Calculated properties

thortveitite-type Cd2As2O7 in C2/m; DFT (r2SCAN); electron effective mass m* 0.29 m_0
Ba4Ti2PtO10 in Cmce, orthorhombic, +1% uniaxial strain along [010]; DFT (PBEsol) (remark: doubtful); hole effective mass (harmonic mean over directions) 2.386 m_0
GeGaSbTe4, 2D sheet, +2.4% biaxial strain in its plane; DFT (PBE); mean nearest-neighbor separation 2.942 angstrom; thickness between the outermost atoms 10.29 angstrom; minimum first-shell coordination distance d_min of Ga 2.801 angstrom; largest Ga–ligand distance in the first coordination shell 3.149 angstrom
Co5SbO8 in R-3m, rhombohedral; DFT (r2SCAN); largest on-site spin moment 2.680 Bohr magnetons
AgAl in P-6m2, hexagonal, +1.6% biaxial strain in the (0001) plane; EAM (force field) (remark: doubtful: it relaxed to a cell whose proportions differ from the given one's by over 8%); strain-induced change in total energy 5.023 meV atom⁻¹; direction-averaged in-plane stress σip (positive for tension) 2.804 GPa
TaNbO5 in I4mm; SevenNet-0 (machine-learned potential); V/N 19.5 Å³/atom
Ga4Te2SeS in P3m1, trigonal; PET-OMat-S+D3(BJ) (machine-learned potential); incompressibility 28 GPa
AgNiCu2 in P4mm, tetragonal; SevenNet-l3i5 (machine-learned potential); frequency of the lowest Γ-point optical mode (negative values denote imaginary frequencies) 83.69 1/cm
ThGeSe in I4/mmm, tetragonal, -2.4% uniaxial strain along [100]; PET-OMat-S (machine-learned potential); strain-induced change in total energy 6.161 meV atom⁻¹; uniaxial stress (+ tensile, − compressive) -3.378 GPa
LiNbO2 in P63/mmc, +1% biaxial strain in the (11-20) plane; DFT (PBEsol); electron effective mass m* 1.46 m_0
ZrPtS4 in P2/m, monoclinic; hybrid DFT (HSE06); theoretical band gap 1.28 eV
BaH2 in Pnma, orthorhombic; optB88-vdW; theoretical lowest direct bandgap 3.515 eV